formula; symmetry; case; method; quadrupole coupling eQVzz/h of ⁶⁹Ga [MHz]; net spin on the atom (in its Voronoi cell) [electrons]
wurtzite GaN; P6₃mc, #186; Fe dopant on a Ga site, charge -1, spin 2, about Cs symmetry, nucleus: Ga with 4 N at 1.90 to 1.96 Å, 3.19 Å from the atom with the most spin, mean of 2 alike; r²SCAN on HSE06 geometries; -12.9; 0.006